Computed values

DFT-r2SCAN run on Ag2ZnSiTe4 (I-42m), antimony substituting for silicon (Sb_Si), 1/5 substitution finished: unit-cell edge length a = 6.129 Å, c lattice constant = 13.01 Å, average nearest-neighbor distance at the 4-coordinate dopant site = 2.884 Å, volumetric strain based on volume per atom = 1.947 %
DFT-r2SCAN run on Na2ThF6 (P-31m) finished: ΔH_f = -3.77 eV per atom
DFT-PBEsol run on hexagonal palladium monotelluride (10-10), 14.4 Å slab finished: density of states within about 0.2 eV of the Fermi energy = 0.477 states/eV per atom
optPBE-vdW run on ZrNbMn2 (110) (P4/mmm), 8.7 Å slab finished: electron work function = 4.40 eV
DFT-HSE06 run on InAl2As3 (Pmn21), (010) surface, 12.4 Å film finished: CBM depth below vacuum = 3.85 eV
DFT-r2SCAN run on sodium tetrathiotantalate (Na3TaS4) (I-42m), (100) surface, 9.2 Å slab finished: IP = 5.77 eV
SevenNet-0+D3(BJ) (machine-learned potential) run on Sr2TiPtO6 (100) (I4/m), 11.0 Å slab finished: surface formation energy = 1.31 J m⁻²
DFT-r2SCAN run on Ti3Rh3Pt3CuPd2 (P-1) finished: mean separation ⟨d⟩ between copper and its 12 closest neighbors = 2.711 Å
DFT-r2SCAN run on La3Au4Sn2 (010) (C2/m), 9.4 Å slab finished: density of states within about 0.2 eV of the Fermi energy = 0.469 states/eV per atom
HSE03 run on NbWCr2 (P4/mmm) finished: density of states within about 0.4 eV of the Fermi energy = 0.557 states/eV per atom
HISS+SOC run on CsGaH4 (100) (Pnma), 4.9 Å slab finished: IP = 7.53 eV
HSE12s+SOC run on perovskite LuGaO3 (001) (Pnma), 10.3 Å slab (remark: doubtful: it includes the strain energy of another functional's geometry) finished: surface formation energy = 1.61 J m⁻²
SevenNet-0 (machine-learned potential) run on Sc2InN3 (P4/mmm), neutral In vacancy, 48-atom cell, from the pure elements finished: E_form = 2.16 eV
DFT-r2SCAN run on RuSnPb7 (P-6) finished: atomic volume = 28.1 Å³ per atom
DFT-r2SCAN run on CrCo4 (I4/m) (remark: doubtful) finished: net magnetic moment μ = 0.87 μB per atom
DFT-HSE06 run on uranyl fluoride (UO2F2), selenium substituting for fluorine (Se_F) in a sheet, 1/14 substitution finished: calculated widest band gap in the vicinity of the Fermi level = 1.760 eV, calculated highest occupied to lowest unoccupied eigenvalue gap = 1.751 eV, total spin magnetic moment of the cell = 1 μB, largest on-site spin moment = 0.530 μB
DFT-r2SCAN run on Nb2Au3 (110) (I4/mmm), 6.1 Å slab finished: surface formation energy = 1.73 J m⁻²
DFT (LDA) run on In3Ga3N2As4 (Cm), carbon substituting for nitrogen (C_N), 1/6 substitution (remark: doubtful: it includes the strain energy of another functional's geometry) finished: substitutional energy = 2.57 eV
vdW-DF3-opt2 run on La2Co2Ge2N (010) (C2/m), 5.9 Å slab finished: calculated energy band gap = 0.00 eV
DFT-r2SCAN run on Ag6SbAsO8 (P23) (remark: doubtful: the cell and its end members may not have kept one structure) finished: ΔH_mix relative to Ag3AsO4 (P-43n) and Ag3SbO4 (P-43n) = 4.524 meV/atom
DFT-PBEsol run on Mg4La2PtAg (010) (Amm2), 8.8 Å slab finished: electron work function = 3.30 eV
DFT-r2SCAN run on Zr2Ag3 (I4/mmm) finished: density of states within about 0.2 eV of the Fermi energy = 0.438 states/eV per atom
DFT-r2SCAN run on CaAuIn (100) (Pnma), 3.6 Å slab finished: electron work function = 2.86 eV
DFT-r2SCAN run on Ca4Au3Sb (I4/mmm), nickel substituting for gold (Ni_Au) (14-fold site), 1/12 substitution finished: substitutional energy = 2.22 eV